Calculated properties

| crystal | case | functional | remark | Bader charge of Al (ground state) [e] | Bader charge of Al (with the core hole, counting its charge) [e] | range of the initial-state Al 2p3/2 shifts over the like atoms (highest less lowest) [eV] |
|---|---|---|---|---|---|---|
| bare amorphous Al2O3 | surface Al atom (bonded to 4 O; 1.8 Å below the surface's top heavy atom; one of 9 alike) | r²SCAN on r²SCAN+rVV10 geometries | one small patch, and a learned potential made the glass | 2.48 | 2.96 | 1.05 |